We ran HSE06 on oxygen vacancy with incorporated sulfur near the interface between amorphous SiO₂ and the amorphous InGaZnO₄ beneath it (3.3 Å into the a-InGaZnO₄ from interface 1) (remark: one site in one model; includes a wider rearrangement of the stack; not checked against measurements) and found that its binding energy with respect to atomic S (positive = exothermic binding), q = +1 → +1 is 1.84 eV and its binding energy with respect to atomic S (positive = exothermic binding), q = 0 → 0 is 3.34 eV.
When oxygen vacancy with incorporated sulfur near the interface between amorphous La₂O₃ and the amorphous SiO₂ beneath it (0.5 Å into the a-La₂O₃ from interface 1) is calculated with r2SCAN (remark: one site in one model; includes a wider rearrangement of the stack; its depth differs with its charge; not checked against measurements), the dissociation energy for release of a free S atom, EF = E_CBM of a-La₂O₃ is 6.16 eV.
We ran HSE06 on a near-interface V_O–S defect at Al₂O₃ on the cation-terminated In₀.₅Ga₀.₅As(001) surface (0.1 Å into In₀.₅Ga₀.₅As from interface 1 (cation-terminated top (001) face of In₀.₅Ga₀.₅As, in contact with Al₂O₃)) (remark: one site in one model; includes a wider rearrangement of the stack; not checked against measurements) and found that its binding energy with respect to atomic S (positive = exothermic binding), q = 0 → 0 is 3.45 eV, its binding energy relative to an isolated S atom (positive if bound) with the Fermi level at the valence band maximum of In₀.₅Ga₀.₅As is 3.45 eV, its S binding energy Eb (free-atom reference, positive if bound, EF at In₀.₅Ga₀.₅As midgap) is 3.45 eV and its energy cost of removing the bound S as a free atom with EF at the conduction band edge of In₀.₅Ga₀.₅As is 3.45 eV.